Computed values

- Hf3SnO8 in P-4m2: PBEsol atomic volume 11.0 A^3/atom
- Ge$_{5}$Si in Imm2, orthorhombic, +1.5% isotropic strain within the (001) plane: r2SCAN (remark: doubtful) m$_{e}$* 0.13 m_e
- MoS$_{4}$Ti in P2/m, monoclinic: GFN1-xTB (tight binding) (remark: doubtful: it relaxed to a cell whose proportions differ from the given one's by over 8%) atomic volume 18.5 A^3/atom
- Ge$_{9}$Si$_{2}$Sn in P3m1, trigonal, -2.4% isotropic strain within the (0001) plane: GFN1-xTB (tight binding) ΔE vs. the undeformed cell 9.283 meV/atom, average of the two in-plane principal stresses (tension taken as positive) -2.885 GPa
- Al$_{5}$As$_{6}$Ga$_{2}$InSb$_{2}$ in Pm, monoclinic: PBEsol average distance from the Sb site to its 4 nearest neighbors 2.650 Å
- Sr2ZrRuO6 in P4/mmm: MACE-MPA-0 (machine-learned potential) (remark: not the ground state) lowest zone-center optical phonon frequency (negative if imaginary) -79.10 1/cm
- LuO$_{7}$Si$_{2}$Y in C2/c, monoclinic: r2SCAN directionally averaged hole effective mass (harmonic mean) 2.562 m_e, total-energy difference E − E(ordered C2) 1.894 meV/atom
- InPbPt in Imma, orthorhombic: SCAN average DOS within approximately ±0.2 eV of the Fermi level 0.250 states/eV per atom